Calculations on Pb3BaO4 (P-62c) with r2SCAN yield a density ρ of 8.140 g/cc, an average distance from each atom to its closest neighbor of 2.282 angstrom, an a of 7.883 angstrom, a lattice constant c of 6.239 angstrom and a mean bond length between the Pb site and its 3 nearest neighbours of 2.197 angstrom. In experiments on unstrained PtS2 (phase not stated), the band gap is 1.03 eV (indirect). Calculations on platinum(IV) sulfide (PtS2) (P-3m1) (at the lattice parameters of NiS2) with PBEsol yield a computed VBM–CBM gap of 0.00 eV. Calculations on C7H7BrN2S (P-1) (at 1 GPa) with DD-RSH-CAM yield a computed VBM–CBM gap of 5.78 eV. With r2SCAN, we obtain for CdHgS2 (Pna21) (-1.5% biaxial strain in the (001) plane) a cell volume per atom of 25.3 Å³/atom. Calculations on ZrPb2O2Se2 (I4/mmm) (+2% uniaxial strain parallel to [110]) with PBEsol yield a hole effective mass (harmonic mean over directions) of 0.267 m_e, a strain energy of 5.018 meV per atom and an applied uniaxial stress (σ > 0 for tension) of 3.969 GPa. Calculations on AgY2Mg (Fm-3m) with WC (remark: doubtful: it includes the strain energy of another functional's geometry) yield an energy per atom referenced to the P4/mmm structure of 44.62 meV per atom. Calculations on Mg3Tm (Pm-3m) (at the lattice parameters of TmIn3) with PBEsol yield an average distance from each atom to its closest neighbor of 3.221 angstrom and a mean bond length between the Mg site and its 12 nearest neighbours of 3.221 angstrom. Calculations on NaTbTe2 (R-3m) with PBEsol yield a heat of formation of -1.29 eV per atom. Calculations on BeCdPb2Se4 (P3m1) with PBE0 yield a computed minimum direct band gap of 2.257 eV. With r2SCAN, we obtain for HfTa4W5 (P4/mmm) (+2.4% shear strain between [100] and [001]) an average distance from each atom to its closest neighbor of 2.775 angstrom, a shortest W–X distance (X in the first shell) of 2.751 angstrom and a longest W bond length in the first coordination shell of 3.507 angstrom. With HSE06, we obtain for LaYO3 (R-3) (R-3 order with 56% unlike pairs) (remark: doubtful: a label or description may not fit the structure that was computed) a computed VBM–CBM gap of 5.61 eV. Calculations on PbCaP2O8 (C2/c) with r2SCAN yield a median optical transition energy E_med of 9.899 eV. Calculations on BiBaSe2F (P4/nmm) (+1.5% strain along [110], no Poisson relaxation) with SevenNet-0 (machine-learned potential) yield a strain energy of 1.491 meV per atom and an applied uniaxial stress (σ > 0 for tension) of 1.120 GPa. With GLLB-SC, we obtain for C8H26Al2N4 (P-1) (at 4.5 GPa) a hole effective mass (harmonic mean over directions) of 3.389 m_e. Calculations on BiCuCa (P6_3/mmc) with PBEsol yield a cell volume per atom of 24.0 Å³/atom. Calculations on CrZr2NbN4 (I-4m2) (spins ferromagnetic) with LDA yield a DOS near EF (about ±0.4 eV) of 0.435 states/eV per atom, a spin polarization P close to the Fermi level of 18.05 % and a largest local magnetic moment (spin contribution) of 2.641 μB.